Simulation summary

1. Ru (0001), bare, reaction HfCp2Me2 → C12H15Hf* + H* (by C-H scission; HfCp2Me2 = bis(cyclopentadienyl)dimethylhafnium) at a full inhibitor layer of (dimethylamino)trimethylsilane (bound by SiMe3(NMe2) → SiC5H14N* + ½ H2; 1.9 per nm²), 1.57 nm² cell: rev-vdW-DF2//r2SCAN+rVV10 (remark: not checked against measurements; the inhibitors move aside, over an unknown barrier) E_TS − E(separated reactants) 0.19 eV, energy barrier with respect to the adsorbed state 0.72 eV, TS energy on the inhibited surface relative to that on the uninhibited surface, each at its best site 1.22 eV, ΔE_rxn (separated reactants → adsorbed products) -0.66 eV
2. molybdenum (110) surface with an ordered (2×1) oxygen adlayer in three-fold hollows at half-monolayer coverage, reaction Ru(tmm)(CO)3 → Ru(tmm)(CO)2* + CO* (Ru(tmm)(CO)3 = tricarbonyl(trimethylenemethane)ruthenium), 1.12 nm² cell: rev-vdW-DF2//r2SCAN+rVV10 (remark: r2SCAN+rVV10 missed its lab check on barriers) E_TS − E(separated reactants) -0.22 eV
3. amorphous Al₂O₃ with no terminating surface groups, reaction [C6H6N]* + Ru(tmm)(CO)3 → [C6H6N]Ru(tmm)(CO)2* + CO (Ru(tmm)(CO)3 = tricarbonyl(trimethylenemethane)ruthenium) at a full inhibitor layer of aniline (bound by aniline → C6H6N* + H*; 2.7 per nm²), less one molecule per cell,, 1.11 nm² cell: ωB97M-V//r2SCAN+rVV10 (remark: not checked against measurements; from a constrained structure, not a true saddle; one patch of a glass that a learned potential made) E_TS − E(separated reactants) 1.61 eV, energy barrier with respect to the adsorbed state 2.63 eV
4. pristine (100) surface of TiN, reaction SiH3(NSi2H6) → SiH3* + NSi2H6* at a full inhibitor layer of aniline (bound by aniline → C6H6N* + ½ H2; 4.5 per nm²), less one molecule per cell,, 1.78 nm² cell: rev-vdW-DF2//r2SCAN+rVV10 (remark: not checked against measurements; the top may be a constrained point on the way into the layer) E_TS − E(separated reactants) -0.36 eV, TS energy on the inhibited surface relative to that on the uninhibited surface, each at its best site 1.16 eV
5. amorphous WO₃, OH coverage 4.1 nm⁻² (native WOx model), reaction O-H* + HfCl4 → O-HfCl3* + HCl at a full inhibitor layer of trimethoxy(propyl)silane (bound by Si(nPr)(OMe)3 + H* → SiC5H13O2* + CH4O; 2.0 per nm²), less one molecule per cell,, 1.46 nm² cell: ωB97M-V//r2SCAN+rVV10 (remark: not checked against measurements; an unconfirmed saddle; one patch of a glass that a learned potential made) E_TS − E(separated reactants) -0.21 eV, energy barrier with respect to the adsorbed state 1.53 eV, TS energy on the inhibited surface relative to that on the uninhibited surface, each at its best site 0.51 eV
6. amorphous InGaZnO4 with 6.9 OH per nm², reaction HfCl4 → HfCl3* + Cl* at a full inhibitor layer of butanethiol (bound by BuSH + OH* → C4H9S* + H2O; 5.2 per nm²), 1.16 nm² cell: optB88-vdW//r2SCAN+rVV10 (remark: not checked against measurements; a surface atom is drawn up, over an unknown barrier; one patch of a glass that a learned potential made; the slab has a lower form; the top may be a constrained point on the way into the layer) E_TS − E(separated reactants) 0.55 eV, TS energy on the inhibited surface relative to that on the uninhibited surface, each at its best site 2.25 eV
7. a-HfO₂ slab with 6.7 surface OH per nm², reaction Hf(NMe2)4 → HfC8H24N4(H)* (in which the surface's O-H bond parts, with what it took from the surface in brackets; Hf(NMe2)4 = tetrakis(dimethylamido)hafnium) at a full inhibitor layer of dichlorodimethylsilane (bound by SiMe2Cl2 + H* → SiC2H6Cl* + HCl; 3.3 per nm²), 1.19 nm² cell: ωB97M-V//r2SCAN+rVV10 (remark: not checked against measurements; one patch of a glass that a learned potential made) E_TS − E(separated reactants) 0.03 eV, energy barrier with respect to the adsorbed state 0.96 eV, ΔE_rxn (separated reactants → adsorbed products) -0.57 eV
8. bare Cu(111), reaction RuCpEt(CO)2 → Ru(C5H5)Et(CO)* + CO* (RuCpEt(CO)2 = dicarbonyl(cyclopentadienyl)(ethyl)ruthenium) at a full inhibitor layer of butanethiol (bound by BuSH → C4H9S* + ½ H2; 6.1 per nm²), less one molecule per cell,, 1.48 nm² cell: r2SCAN+rVV10 (remark: not checked against measurements) E_TS − E(separated reactants) 2.20 eV, energy barrier with respect to the adsorbed state 2.73 eV, TS energy on the inhibited surface relative to that on the uninhibited surface, each at its best site 2.92 eV, ΔE_rxn (separated reactants → adsorbed products) 2.05 eV
9. bare W(110), reaction Mo(NtBu)2(NMe2)2 → Mo(NtBu)(NMe2)2* + NtBu* (Mo(NtBu)2(NMe2)2 = bis(tert-butylimido)bis(dimethylamido)molybdenum) at a full inhibitor layer of aniline (bound by aniline → C6H6N* + ½ H2; 2.7 per nm²), less one molecule per cell,, 1.48 nm² cell: r2SCAN+rVV10 (remark: not checked against measurements; from a constrained structure, not a true saddle) E_TS − E(separated reactants) 1.15 eV, energy barrier with respect to the adsorbed state 2.40 eV, TS energy on the inhibited surface relative to that on the uninhibited surface, each at its best site 6.33 eV
10. hydroxylated (0001) surface of hexagonal La₂O₃ with 10.0 OH groups per nm², reaction Hf(NMe2)4 → Hf(NMe2)3* + NMe2* (Hf(NMe2)4 = tetrakis(dimethylamido)hafnium), 1.20 nm² cell: rev-vdW-DF2//r2SCAN+rVV10 (remark: r2SCAN+rVV10 missed its lab check on barriers; a lower path may exist; the slab has a lower form; the surface has many forms, and lower ones may exist) E_TS − E(separated reactants) -0.33 eV
11. methylated amorphous SiO₂ as a model for SiOCH, with 2.8 Si–CH₃ nm⁻² and 1.4 OH nm⁻², reaction O-H* + AlHMe2 → O-AlMe2* + H2 (AlHMe2 = hydridodimethylaluminium) at a full inhibitor layer of (dimethylamino)trimethylsilane (bound by SiMe3(NMe2) + H* → SiC3H9* + C2H7N; 0.7 per nm²), 1.45 nm² cell: HSE06-D3(BJ)//r2SCAN+rVV10 (remark: not checked against measurements; one patch of a glass that a learned potential made; the slab may have a lower form) E_TS − E(separated reactants) 0.37 eV, energy barrier with respect to the adsorbed state 1.27 eV, TS energy on the inhibited surface relative to that on the uninhibited surface, each at its best site 1.14 eV, ΔE_rxn (separated reactants → adsorbed products) -1.08 eV, E(separated products) − E(separated reactants) -0.95 eV
12. Rh (111), bare, reaction Ru(EtCp)2 → C14H17Ru* + H* (by C-H scission; Ru(EtCp)2 = bis(ethylcyclopentadienyl)ruthenium), 0.99 nm² cell: RPBE//r2SCAN+rVV10 (remark: r2SCAN+rVV10 missed its lab check on barriers; a higher saddle may lie on the way; crowded by its periodic images; its electronic state is in doubt; r2SCAN+rVV10's magnetism here may be an artefact) E_TS − E(separated reactants) 1.77 eV
13. native cobalt oxide, modelled as wurtzite CoO(0001) with 5.7 bridging OH/nm², reaction O-[C6H11]* + MoO2Cl2 → O-MoOCl2(O[C6H11])* at a full inhibitor layer of 3-hexyne (bound by hexyne + H* → C6H11*; 2.8 per nm²), less one molecule per cell,, 1.40 nm² cell: rev-vdW-DF2//r2SCAN+rVV10 (remark: not checked against measurements; an unconfirmed saddle; its electronic state is in doubt; this method nearly closes the oxide's gap) E_TS − E(separated reactants) -0.10 eV, energy barrier with respect to the adsorbed state 1.88 eV
14. amorphous Si₃N₄ with 4.3×10¹⁴ cm⁻² NH₂ and 4.3×10¹⁴ cm⁻² NH, reaction [C9H21NO3Si]H* + Hf(NMe2)4 → [C9H21NO3Si]Hf(NMe2)3* + HNMe2 (Hf(NMe2)4 = tetrakis(dimethylamido)hafnium) at a full inhibitor layer of (3-aminopropyl)triethoxysilane (bound by APTES → SiC9H22NO3* + H*; 1.7 per nm²), 1.16 nm² cell: HSE06-D3(BJ)//r2SCAN+rVV10 (remark: not checked against measurements; an unconfirmed saddle; its edge-sharing tetrahedra may be unusually reactive; one patch of a glass that a learned potential made; the reference layer relaxed to a lower form; the slab has a lower form) E_TS − E(separated reactants) -0.13 eV, energy barrier with respect to the adsorbed state 0.72 eV
15. Co (0001), bare, reaction CoCp(CO)2 → Co(C5H5)(CO)* + CO* (CoCp(CO)2 = dicarbonyl(cyclopentadienyl)cobalt) at a full inhibitor layer of aniline (bound by aniline → C6H6N* + ½ H2; 2.0 per nm²), 1.47 nm² cell: r2SCAN+rVV10 (remark: not checked against measurements; the inhibitors move aside, over an unknown barrier; the top may be a constrained point on the way into the layer) E_TS − E(separated reactants) -0.47 eV, TS energy on the inhibited surface relative to that on the uninhibited surface, each at its best site 2.06 eV
16. disordered RuO₂ layer on Ru(0001), with 3.8 OH per nm² (a model of ruthenium's native oxide), reaction [C4H10O3P]H* + Ru(EtCp)2 → [C4H10O3P]Ru(EtCp)* + EtCpH (Ru(EtCp)2 = bis(ethylcyclopentadienyl)ruthenium) at a full inhibitor layer of butylphosphonic acid (bound by BuPO3H2 + OH* → PC4H10O3* + H2O; 3.8 per nm²), 1.57 nm² cell: optB88-vdW//r2SCAN+rVV10 (remark: not checked against measurements; a spectator ligand has slipped on or left its metal; from a constrained structure, not a true saddle; its electronic state is in doubt; one patch of a glass that a learned potential made) E_TS − E(separated reactants) 1.69 eV, energy barrier with respect to the adsorbed state 2.82 eV